crystal; symmetry; system; method; result
theta-alumina; -; V_O-V_Al complex, charge -2, spin 1/2, on the Al site with 4 O at a mean 1.77 Å and the O site with 3 Al at a mean 1.83 Å, about Cs symmetry, nucleus: Al with 6 O at 1.84 to 1.96 Å, part of the defect, 4.75 Å from the atom with the most spin; HSE06; "aluminum-27 nuclear quadrupole coupling eQV_zz/h 5.29 MHz; EFG asymmetry parameter η 0.68; local spin population from Voronoi analysis 0.000 electrons"
wurtzite AlN; P63mc; C on N's site next to a vacancy of N, charge +3, spin 1/2, about Cs symmetry, nucleus: Al with 4 N at 1.88 to 1.92 Å, 4.82 Å from the atom with the most spin, mean of 2 alike; DD-PBE0 on HSE06 geometries; "aluminum-27 nuclear quadrupole coupling eQV_zz/h 2.45 MHz; local spin population from Voronoi analysis 0.006 electrons"